{"formula": "SeS3", "sg": "P3121", "xc": "PBE+D3(BJ)", "ΔH_mix from the P3121 end members Se and S [meV atom⁻¹]": 29.23}
{"formula": "Se2S", "sg": "C2", "xc": "DFT (LDA)", "ΔH_mix from the P3121 end members Se and S [meV atom⁻¹]": 19.64}